DFT results

r²SCAN+rVV10 predicts that a free-standing (101) slab of nonpolar orthorhombic (Pbcn) ZrO2 with 5 cation layers (Miller indices referred to a 5.0 × 5.6 × 5.2 Å cell, clean surface) (remark: not checked against measurements; the Pbcn crystal isn't quite a minimum; it may have no barrier to the lower form; only metastable) has an in-plane polar displacement of cations relative to anions at the film centre (magnitude) of 0.128 Å and a mid-film cation–anion polar displacement (out-of-plane magnitude) of 0.001 Å.

r²SCAN+rVV10 predicts that a free-standing (112) film of 8 cation layers cut from tetragonal (P42/nmc) Hf0.5Zr0.5O2 (indexed on a 3.6 × 3.6 × 5.2 Å cell, Hf and Zr in alternate planes, with 1 NH3 taken up on each face per 37 Å² cell) (remark: not checked against measurements; it may have no barrier to the lower form; only metastable) has an in-plane polar displacement of cations relative to anions at the film centre (magnitude) of 0.029 Å and a mid-film cation–anion polar displacement (out-of-plane magnitude) of 0.007 Å.